Computed values

Crystal; System; Theory; Remark; C_Q(¹⁷O) [MHz]
InGaZnO₄ in the amorphous state; "O atom (bonded to 1 In and 2 Ga; to 2 In and 2 Ga without the defect; 2.21 Å from the defect) at an O vacancy (charge +2; the missing O was bonded to 1 In and 2 Ga; nearest metals Ga at 1.9 Å, Ga at 2.2 Å, In at 2.3 Å, Zn at 2.8 Å and Zn at 2.9 Å)"; LAK on r2SCAN geometries; "such values missed their lab check; a learned potential made the glass"; 5.00